Computed values

formula, symmetry, case, theory, mean outward shift of the defect site's first shell of neighbours [Å], largest shift of a host atom [Å]
WNbSe2Te2, P3m1, "neutral tellurium vacancy defect (next to 3 Nb), 24-atom cell", PBE+D3(BJ), 0.163, 0.353
Mo2SiGe3, Pmc2_1, "neutral silicon vacancy defect, 24-atom cell", DFT (PBEsol), -0.049, 0.195